Computed values

| Compound | Case | Theory | Remark | ¹⁷O C_Q [MHz] | Asymmetry parameter η of the electric field gradient tensor |
|---|---|---|---|---|---|
| amorphous indium-zinc oxide (1:1 In:Zn) | O atom (bonded to 1 In and 3 Zn at 1.95 to 2.42 Å), defect-free quenched configuration #4 | r2SCAN meta-GGA | such values missed their lab check; a learned potential made the glass; the sign means little, as η is near 1 | 3.94 | 0.96 |